Simulation summary

Crystal & Symmetry & Case & Theory & Remark & Result \\
\hline
Re segregant at the Ti-terminated Rh(111)/TiN(111) coincidence interface & - & one solute per 1.00 nm² of interface, lattice-matched at 16:13 surface cells with a 13.9° twist, mismatch strain of -0.4% and -0.4% taken up by TiN & r2SCAN & not checked against measurements; an idealized interface, with no sites tried inside the TiN & min E$_{seg}$ vs. substitutional solute in bulk Rh (E$_{seg}$ < 0: segregation favored) 0.24 eV \\
amorphous InGaO_x (In/Ga = 3/1) & - & O atom (bonded to 4 In at 2.15 to 2.37 Å), quenched structure 6, no defects & r²SCAN with semicore states & such values missed their lab check; a learned potential made the glass & ¹⁷O quadrupole coupling constant (C_Q) -2.27 MHz \\
the reaction CHC(O)CHC(CH)O* → CHC(O)CC(CH)O* + H* on Ir(100) & - & - & optB88-vdW//rev-vdW-DF2 & not checked against measurements & ΔE$_r$ (each adsorbed species calculated separately) -0.41 eV \\
amorphous GaZnO_x (Ga/Zn = 1/1) & - & O atom (bonded to 3 Ga at 1.84 to 1.91 Å), quenched structure 3, no defects & r²SCAN with semicore states & such values missed their lab check; a learned potential made the glass & ¹⁷O quadrupole coupling constant (C_Q) 5.57 MHz \\
H interstitial (H_i) near the interface, o-Hf$_{0.5}$Zr$_{0.5}$O$_2$(100) on a-Al$_2$O$_3$ & - & 0.2 Å into the orthorhombic Hf0.5Zr0.5O2 from interface 2, bonded to 1 O at charge +1, bonded to 1 Al at charge -1, Fermi level at the VBM of orthorhombic Hf0.5Zr0.5O2, against H2 molecules & HISS & one site in one model; the H stays a proton, with its electrons on the stack's own atoms; not checked against measurements & E$_{form}$(q = 0) 2.11 eV \\
Mo_Co at the Si-terminated CoSi$_2$(111)/Ta-terminated WC-type TaN(0001) coincidence interface & - & one solute per 0.86 nm² of interface, lattice-matched at 7:12 surface cells with a 10.9° twist, mismatch strain of -2.2% and -2.2% taken up by TaN & PBEsol & not checked against measurements; an idealized interface, with no sites tried inside the TaN & segregation energy from its most stable form, off the lattice sites beside an empty Co site, in bulk CoSi2 (negative if bound) (most stable site) -1.45 eV \\
monoclinic HfO2(010) between W(110) electrodes with 5.6 more O per nm² & - & Hf atom (bonded to 6 O at 2.01 to 2.74 Å and 1 W at 3.22 Å; 2.0 Å from the defect's centre; 2.6 Å into the monoclinic HfO2(010) from the electrode's outer plane) at an O vacancy (1.9 Å into the monoclinic HfO2(010) from the electrode's outer plane) in a stack & r²SCAN ΔSCF & atoms' shifts narrowly missed their lab check; one small model of the interface; a final state screened by an electron from the metal, up to 1 eV under the poorly screened one; the oxide's binding energies are probably too high & Hf 4f binding energy relative to gas-phase HfF$_4$ (solid referenced to the Fermi level, gas to the vacuum level) -9.26 eV \\
amorphous GaZnO_x (Ga/Zn = 1/5) & - & O atom (bonded to 1 Ga and 2 Zn at 1.79 to 2.00 Å), quenched structure 4, no defects & r²SCAN with semicore states & such values missed their lab check; a learned potential made the glass & ¹⁷O quadrupole coupling constant (C_Q) 5.17 MHz \\
dissociation of adsorbed Ta(CH$_3$)$_3$Cl$_2$ into adsorbed Ta(CH$_3$)$_3$Cl and Cl on the Ta-covered, Al-terminated Al$_3$Ta(110) surface (17.9 Ta nm⁻²) & - & slab cell with a surface area of 1.4 nm² & r²SCAN+rVV10//rev-vdW-DF2 & the same calculation in rev-vdW-DF2 missed its lab check on clean surfaces' barriers; it binds differently on the clean surface & change in apparent activation energy relative to the clean surface, both measured from the gas phase -5.84 eV \\
hydroxylated m-HfO$_2$($\bar{1}$11), OH_t = 2.3 nm⁻² and OH_br = 2.3 nm⁻² (t = terminal, br = bridging) & - & reaction O-H* + W(NtBu)2(NMe2)2 → O-W(NtBu)2(NMe2)* + HNMe2 (first ligand exchange), in-plane supercell area 1.31 nm² & RPBE//r²SCAN+rVV10 & not checked against measurements & adsorption energy prior to reaction, negative for binding 2.10 eV; net reaction energy including product desorption, from separated reactants to separated products 1.34 eV; energy of reaction from isolated reactants to isolated products, at the best site identified 0.04 eV; reaction energy ΔE, separated reactants → adsorbed products (before desorption) 2.12 eV; desorption energy E$_{des}$ (gaseous product) -0.78 eV \\
OH-terminated α-cristobalite SiO$_2$(101) with 4.9 single Si-OH groups per nm² & - & band of the bend of CH bonded to two C and Ir (mixed with the rock of CH2 bonded to two C; the 8th highest in wavenumber of 8 such; one mode per cell) at the reacting site after the step O-H* + Ir(EtCp)(cod) → O-Ir(cod)* + EtCpH (cod = 1,5-cyclooctadiene), 1.6 nm² per periodic cell & r²SCAN+rVV10 & not checked against measurements; the product may have lower forms & IR intensity per cell with the field normal to the surface 11 km/mol \\
SrTiO$_3$ (perovskite, 8 f.u. cell, 4 Ba in place of Sr) & - & one quasi-random cell, (111) film at -2% biaxial strain, space group C2/c, pseudocubic axes a ≤ b ≤ c & LDA & not checked against measurements; for one orientation of the dopants; its symmetry isn't settled & cell parameter a 3.865 Å; unit cell parameter b 3.865 Å; unit-cell dimension c 3.866 Å; volume per formula unit 57.70 Å^3; mean bridging-anion bond angle between neighbouring octahedra 178.5 deg; largest deviation of α, β or γ from 90° 1.2 deg \\
neighbouring Nb_W + P_S defect pair in a free-standing 2H-WS$_2$ monolayer & - & - & rev-vdW-DF2 & a lower bound, as the guest's own compounds aren't counted; not checked against measurements & formation energy when neutral (W-rich, with Nb from bcc Nb and P from black P) 0.34 eV; formation energy when neutral (S-rich, with Nb from bcc Nb and P from black P) -0.90 eV \\
wurtzite GaN & P63mc & B on Ga's site next to interstitial Li, charge +1, Cs symmetry, local vibrational mode: the 2nd highest of 9 & RPBE at r²SCAN's lattice & may lie within the host's longitudinal optical band & harmonic frequency 766 cm^-1 \\
Os & P6$_3$/mmc, No. 194 & vacancy-mediated migration of rhodium, occupying the Os lattice site, associated with a missing Os atom & r2SCAN & - & Bader charge of Rh in the lowest-energy configuration -0.13 e; μ(Rh) in the lowest-energy state 0 μ_B; defect-induced volume change upon relaxation, lowest-energy state -4.4 Å^3; shortest Rh-Os distance in the lowest-energy state 2.67 Å \\
wurtzite AlN & P6$_3$mc, No. 186 & iron-on-aluminum substitution ($\mathrm{Fe_{Al}}$), total spin moment of 5 μB in the 0 charge state and 4 μB in the -1 charge state & HISS & - & mass-weighted structural difference ΔQ = (Σ m$_i$ ΔR_i²)^½ between charge states 0 and -1 0.83 amu^½ Å; max. atomic displacement, 0/-1 0.11 Å \\